- ruthenium monosilicide (RuSi) (space group Pmmn): r²SCAN V/N 13.2 Å³/atom
- Fe2Si8As3P5 (space group P1), 58% unlike-species pairs, P1 ordering: HSE computed bandgap 1.82 eV
- CuInSi2O6 (space group R3), +1% equibiaxial strain in (0001): r²SCAN computed bandgap 0.57 eV
- InGa3Sb3As (space group R3m), -3% uniaxial strain along [11-20]: r²SCAN elastic strain energy 7.603 meV per atom, σ_uniaxial (tensile > 0) -2.834 GPa
- strontium arsenide (Sr3As2) (space group R-3c): HISS computed bandgap 1.75 eV
- Li8SnGeO8 (space group Amm2), +4.5% shear strain between [010] and [001]: HSE computed direct gap E_g,dir 5.040 eV, median optical excitation energy 11.61 eV
- TaPtTe5 (space group Cmcm): rev-vdW-DF2 V/N 28.0 Å³/atom
- fluorine (F) (space group I-43m): GLLB-SC (remark: doubtful: the pseudopotential, basis or grid may have caused an error) hole conductivity effective mass (directional harmonic mean) 1.710 m₀
- Ba3Mo2O9 (space group R-3m): vdW-DF-cx V/N 13.9 Å³/atom
- CrIr4Rh2Pd (space group P-4m2): PET-OMat-S (machine-learned potential) ΔH_f -0.07 eV atom⁻¹
- Mn3NP (space group Cmcm), spin-paired calculation: OFR2 D(E) averaged from about 0.4 eV below to about 0.4 eV above E_F 1.334 states/eV per atom
- TaCo2B4 (space group Immm): r²SCAN lattice parameter along the a axis 3.027 angstrom, b lattice parameter 3.120 angstrom, cell parameter along the c axis 12.37 angstrom, mass density 9.722 g/cm3, nearest-neighbor distance averaged over all atoms 1.929 angstrom
- chalcopyrite silver indium sulfide, +0.75% equibiaxial strain in (001): HSE lattice parameter along the a axis 5.955 angstrom, cell parameter along the c axis 11.23 angstrom, mass density 4.783 g/cm3, nearest-neighbor distance averaged over all atoms 2.504 angstrom, shortest S–neighbor distance in the first coordination shell 2.477 angstrom, maximum first-shell bond length around sulfur 2.587 angstrom [experiment: unstrained AgInS2 (chalcopyrite, I-42d): a = 5.82 Å (300 K), density 5 g/cm³ (low-temperature form)]
- Si7C6Ge (space group R3m), at 3 gigapascals: r2SCAN-L (remark: doubtful: the average over energy may be far from the value at the Fermi level itself, and can even change the other way) D(E) averaged from about 0.4 eV below to about 0.4 eV above E_F 0.117 states/eV per atom
- RhCo3Al4 (space group P4/mmm): MACE-MPA-0 (machine-learned potential) ΔH_f -0.72 eV atom⁻¹
- Ni5IrGe3 (space group Amm2): r²SCAN incompressibility 206 GPa
- Mo5Ru3Ni2 (space group Cm), at 7.5 gigapascals: HSE computed bandgap 0.00 eV
- VCuZn2 (space group P4/mmm): GGA-PBEsol (remark: not the ground state) V/N 13.0 Å³/atom
- In2PAs (space group R-3m): r²SCAN electron effective mass 0.05 m₀
- Be4FeSi (space group F-43m): r²SCAN ΔH_f -0.16 eV atom⁻¹
- CdNi3O4 (space group Pm-3n): OFR2 D(E) averaged from about 0.4 eV below to about 0.4 eV above E_F 0.358 states/eV per atom
- KLaSSe (space group R3m): LC-ωPBE computed direct gap E_g,dir 8.494 eV
- Sr3NbN3 (space group Cmcm): vdW-DF2 V/N 21.2 Å³/atom
- KAsS3 (space group Immm): HSE V/N 29.4 Å³/atom